DFT (PBEsol) gives monoclinic TaNbSe5 in Pm an average distance from the Se site to its first coordination shell of 2.526 Å.